RuO4 adsorbed on Si0.5Ge0.5(100)-(2×1), with one Cl on each dimer atom, coverage 0.82 per nm², reacted: split into RuO2 (on Ge and Si), O (on Ge and Si) and O (on Si), 2 Ru-O bonds opened
functional: r²SCAN+rVV10
remark: not checked against measurements; one random arrangement of the alloy; other products may be lower
energy change on reactive adsorption of the gas-phase molecule (negative if exothermic): -5.78 eV

H2O2 adsorbate on the clean (111) surface of copper, coverage 1.14 per nm², reacted: split into 2 × OH (on Cu), 1 O-O bond opened
functional: r²SCAN+rVV10
remark: this method missed its lab check; other products may be lower
energy change on reactive adsorption of the gas-phase molecule (negative if exothermic): -4.04 eV

CF2 adsorbed on bare bixbyite Y2O3(111), coverage 0.52 per nm², reacted: split into CO (with O from the surface, on Y) and 2 × F (on Y), 2 C-F bonds opened
functional: rev-vdW-DF2//r²SCAN+rVV10
remark: not checked against measurements; other products may be lower
energy change on reactive adsorption of the gas-phase molecule (negative if exothermic): -5.56 eV

HBr adsorbed on TiN(111), with a full layer of NH in the places of the next N, coverage 1.08 per nm², reacted: split into Br (unbound) and H (on N), 1 Br-H bond opened
functional: r²SCAN+rVV10
remark: not checked against measurements; an idealized termination; other products may be lower
energy change on reactive adsorption of the gas-phase molecule (negative if exothermic): -1.00 eV

ZrCl4 adsorbed on GaN(0001), with OH on three in four of the top Ga atoms and H2O on the rest, coverage 0.95 per nm², reacted: split into ZrCl3 (on O) and Cl (on Ga), 1 Zr-Cl bond opened
functional: RPBE-D3//r²SCAN+rVV10
remark: not checked against measurements; the slab has an unscreened polarization field; the surface is metastable, as it has a lower form; other products may be lower
energy change on reactive adsorption of the gas-phase molecule (negative if exothermic): -2.23 eV

atomic N adsorbed on amorphous SiO2 with 2.1 OSiMe3 and 2.1 OH per nm², coverage 0.69 per nm², reacted: CH3N (with CH3 from the surface, on Si)
functional: r²SCAN+rVV10
remark: not checked against measurements; one small patch, and a learned potential made the glass; the surface is metastable, as it has a lower form; other products may be lower
energy change on reactive adsorption of the gas-phase molecule (negative if exothermic): -3.25 eV

InMe3 adsorbed on Ru(0001), with a quarter layer of O in hcp hollows (2×2), coverage 0.99 per nm², reacted: split into InCH3 (on Ru) and 2 × CH3 (on Ru), 2 In-C bonds opened
functional: rev-vdW-DF2
remark: not checked against measurements; other products may be lower
energy change on reactive adsorption of the gas-phase molecule (negative if exothermic): -2.71 eV

Si2H6 on unpassivated AlN(10-10), coverage 1.08 per nm², reacted: split into Si2H4 (on N) and 2 × H (on Al), 2 Si-H bonds opened
functional: HSE06-D3//r²SCAN+rVV10
remark: not checked against measurements; other products may be lower
energy change on reactive adsorption of the gas-phase molecule (negative if exothermic): -4.79 eV